DFT results

Task: estimate the DFT (PBE) result for Ca3Ag3As2P (P-62c) (remark: doubtful: it includes the strain energy of another functional's geometry).
Answer: alloy formation enthalpy from the P-62m parent compounds CaAgP and CaAgAs 0.853 meV per atom